We ran SevenNet-0 (machine-learned potential) on MgZnO2 [Pmc21] and found that its atomic volume is 12 Å^3/atom.